Formula, Space group, System, Functional, Remark, Result
NbSe2ICl, P-1, "neutral Cl vacancy, 30-atom cell", r2SCAN+D3(BJ), -, net spin magnetisation per cell 1 μ_B; maximum site-projected spin moment 0.714 μ_B
karrooite (MgTi2O5), Cmcm, "V substituting for Mg, 1 in 6", r2SCAN+D3(BJ)-ATM, -, net spin magnetisation per cell 3 μ_B
ilmenite-type ZnSnO3, R-3, "Cd substituting for Sn, 25% Cd", DFT (PBEsol), -, net spin magnetisation per cell 2 μ_B; maximum site-projected spin moment 0.289 μ_B
MgLa₂GeO₆, "R-3, #148", "Cu replacing Ge (Cu_Ge), 1 in 4", DFT (r2SCAN), -, net spin magnetisation per cell 1 μ_B; maximum site-projected spin moment 0.592 μ_B
Mg₃IrO₆, "R-3, #148", "Os replacing Ir (Os_Ir) (site 2 of 2), 1 in 4", vdW-DF-C09, "not the ground state; doubtful: the moment doesn't fit the electron count, so bands are partly filled on this k-mesh", net spin magnetisation per cell 4.271 μ_B; maximum site-projected spin moment 1.110 μ_B
Cs₃Li₂Br₅, "Cm, #8", "Se replacing Br (Se_Br) (3-fold site), 1 in 15", BEEF-vdW, -, net spin magnetisation per cell 1.002 μ_B; maximum site-projected spin moment 0.480 μ_B
BaSrTl₂I₆, "R3, #146", "neutral I monovacancy (V_I) (site 1 of 2), 30-atom cell", DFT (r2SCAN), -, net spin magnetisation per cell 1 μ_B; maximum site-projected spin moment 0.178 μ_B
chalcopyrite MgSiAs2, I-42d, "Fe substituting for Si, 1 in 8", PBEsol+U, -, net spin magnetisation per cell 4 μ_B; maximum site-projected spin moment 3.551 μ_B
triclinic La₂W₂O₉, -, "Ge replacing W (Ge_W) (5-fold site), 1 in 4", DFT (PBEsol), doubtful: the cell isn't fully relaxed, net spin magnetisation per cell 2 μ_B; maximum site-projected spin moment 0.479 μ_B
TeAs₂, "P-3m1, #164", "neutral As monovacancy (V_As) (site 1 of 3), 63-atom cell", HSE06+D3(BJ), doubtful, net spin magnetisation per cell 0.500 μ_B; maximum site-projected spin moment 0.023 μ_B
Ba2UCoO6, Fm-3m, "S substituting for O, 1 in 24", DFT (PBEsol), -, net spin magnetisation per cell 8.102 μ_B; maximum site-projected spin moment 2.261 μ_B
RuAgF₆, "P-31c, #163", "Ir replacing Ru (Ir_Ru), 1 in 6", AK13, -, net spin magnetisation per cell 17 μ_B; maximum site-projected spin moment 2.170 μ_B
Mo₃RuN₄, "P-6m2, #187", "Mn replacing Mo (Mn_Mo) (site 4 of 4), 5.56% Mn", hybrid DFT (HSE06), doubtful, net spin magnetisation per cell 12.63 μ_B
Ba₂RuInO₆, "Fm-3m, #225", "Cd replacing In (Cd_In), 1 in 4", DFT (PBEsol), not the ground state, net spin magnetisation per cell 11 μ_B; maximum site-projected spin moment 1.596 μ_B
Li2O, Fm-3m, "Re substituting for Li, 1 in 32", DFT (PBEsol), -, net spin magnetisation per cell 4 μ_B
Ca₂VO₃, "C2/m, #12", "Zr replacing vanadium (Zr_V), 1 in 8", DFT (r2SCAN), -, net spin magnetisation per cell 1 μ_B; maximum site-projected spin moment 2.323 μ_B
Sr₂ZrO₄, "Pbam, #55", "As replacing O (As_O) (5-fold site), 1 in 16", DFT (PBEsol), -, net spin magnetisation per cell 1 μ_B; maximum site-projected spin moment 0.473 μ_B
AgPS₄, "P-1, #2", "neutral S monovacancy (V_S) (site 2 of 4), 36-atom cell", rVV10, "doubtful: the moment doesn't fit the electron count, so bands are partly filled on this k-mesh", net spin magnetisation per cell 0.992 μ_B; maximum site-projected spin moment 0.112 μ_B
Ti₅Cr₂C₂N₅, "R3m, #160", "Pb replacing Ti (Pb_Ti) (site 3 of 5), 6.67% Pb", hybrid DFT (HSE06), -, net spin magnetisation per cell 12.96 μ_B; maximum site-projected spin moment 2.446 μ_B
alpha-copper(I) gallium oxide, -, "Na replacing Ga (Na_Ga), 7.69% Na", r2SCAN+D4, -, net spin magnetisation per cell 2 μ_B; maximum site-projected spin moment 0.172 μ_B
BiIO₄, "Pca2₁, #29", "P replacing O (P_O) (site 2 of 4), 1 in 16", DFT (LDA), "doubtful: the moment doesn't fit the electron count, so bands are partly filled on this k-mesh", net spin magnetisation per cell 0.594 μ_B; maximum site-projected spin moment 0.166 μ_B
In₄NP₂As, "P1, #1", "Fe replacing In (Fe_In) (site 3 of 4), 1 in 16", mBEEF, "doubtful: the moment doesn't fit the electron count, so bands are partly filled on this k-mesh", net spin magnetisation per cell 4.89 μ_B; maximum site-projected spin moment 3.741 μ_B
CaMn₂I₆, "P-31m, #162", "Te replacing I (Te_I), 1 in 18", vdW-DF-C09, -, net spin magnetisation per cell 29 μ_B; maximum site-projected spin moment 4.468 μ_B
RbFeS2O8, P-3, "Cl substituting for O (4-fold site), 1 in 24", DFT (r2SCAN), not the ground state, net spin magnetisation per cell 14 μ_B; maximum site-projected spin moment 3.943 μ_B